tetragonal thorium germanate (No. 141), -3% uniaxial strain along [100] | LDA | calculated VBM–CBM gap: 3.78 eV